First-principles data

Task: estimate the r²SCAN result for Zr5N2 (C2/c).
Answer: E_f -1.17 eV per atom

Q: What does r²SCAN give for CrMnAs (P4/nmm)?
A: The E_f is -0.30 eV per atom.

Task: estimate the r2SCAN+rVV10 result for a chemically disordered alloy of AgIn(Se0.75S0.25)2 (I-42d).
Answer: E_f -0.51 eV per atom

Q: What does r2SCAN+rVV10 give for a chemically disordered alloy of PbSeS (S content 88.9%) (Fm-3m)?
A: The E_f is -0.67 eV per atom.

Task: estimate the r2SCAN+U result for a chemically disordered alloy of Sr2V0.467Ir0.533O4 (I4/mmm) (remark: One of its two starts of the spins gave no result, and may have been far lower, so its energies are only upper limits).
Answer: E_f -2.63 eV per atom

Task: estimate the r²SCAN result for Ba2Ir3O9 (I23).
Answer: E_f -1.59 eV per atom

Q: What does r²SCAN give for CeNiSi2 (Cmcm)?
A: The E_f is -0.84 eV per atom.

Q: What does r²SCAN give for a random alloy of V3Ge0.25Al0.75 (Pm-3n)?
A: The E_f is -0.23 eV per atom.

Task: estimate the r²SCAN result for Hf7ZrO16 (I-4m2).
Answer: E_f -3.75 eV per atom

Q: What does r²SCAN give for a chemically disordered alloy of Hf0.875Mo0.125O2 (P2_1/c)?
A: The E_f is -3.56 eV per atom.

Q: What does r²SCAN give for a random alloy of Ge0.367Sn0.633 (Fd-3m)?
A: The E_f is 0.05 eV per atom.

Q: What does r2SCAN+rVV10 give for a random alloy of Ba1.875Sr1.125GeO (Pnma)?
A: The E_f is -1.57 eV per atom.

Task: estimate the r²SCAN result for Ba4HfTi3O12 (I4mm).
Answer: E_f -3.46 eV per atom

Task: estimate the r²SCAN result for Bi2FeO6 (P4_2/mnm).
Answer: E_f -1.13 eV per atom

Q: What does r2SCAN+rVV10 give for Ta2PtSe2S4 (C2/m)?
A: The E_f is -0.93 eV per atom.

Q: What does r²SCAN give for a chemically disordered alloy of Zr1.5Nb1.5Zn3N (Fd-3m)?
A: The E_f is -0.72 eV per atom.

Task: estimate the r2SCAN+U result for a chemically disordered alloy of Ni0.75Fe0.25MoO4 (P2/c).
Answer: E_f -1.77 eV per atom

Task: estimate the r2SCAN+rVV10 result for BaTaSe3 (P6_3/mmc).
Answer: E_f -1.53 eV per atom

Task: estimate the r2SCAN+U result for a chemically disordered alloy of Bi2Fe3AlO9 (Pbam).
Answer: E_f -1.87 eV per atom

Task: estimate the r2SCAN+rVV10 result for BaCaSbI (R-3m).
Answer: E_f -1.55 eV per atom

Task: estimate the r2SCAN+rVV10 result for a chemically disordered alloy of InGaSe (In content 89.6%) (R3m).
Answer: E_f -0.65 eV per atom

Task: estimate the r²SCAN result for a chemically disordered alloy of AgGa(S0.375Se0.625)2 (I-42d).
Answer: E_f -0.57 eV per atom

Q: What does r2SCAN+rVV10 give for a chemically disordered alloy of Mo0.95Zr0.05S2 (R3m)?
A: The E_f is -1.01 eV per atom.

Task: estimate the r²SCAN result for Zr8N5 (P-4m2).
Answer: E_f -1.52 eV per atom

Task: estimate the r2SCAN+U result for GdV2O4 (C2).
Answer: E_f -2.87 eV per atom

Q: What does r2SCAN+rVV10 give for CdInSbTe (R3m)?
A: The E_f is -0.34 eV per atom.

Task: estimate the r²SCAN result for a chemically disordered alloy of (Ti0.75Zr0.25)2InN (P6_3/mmc).
Answer: E_f -1.19 eV per atom

Q: What does r²SCAN give for a chemically disordered alloy of Mg0.233Y0.767S (Fm-3m)?
A: The E_f is -2.08 eV per atom.

Task: estimate the r²SCAN result for a chemically disordered alloy of InTa0.9Nb0.1O4 (P2/c).
Answer: E_f -2.62 eV per atom

Q: What does r²SCAN give for a chemically disordered alloy of ZrFe0.75Co0.25Si (Pnma)?
A: The E_f is -0.71 eV per atom.

Q: What does r2SCAN+rVV10 give for C14H22Cd2N6O12 (P-1)?
A: The E_f is -0.45 eV per atom.

Task: estimate the r2SCAN+U result for a random alloy of Ni2Si0.125Ge0.875O4 (Fd-3m).
Answer: E_f -1.65 eV per atom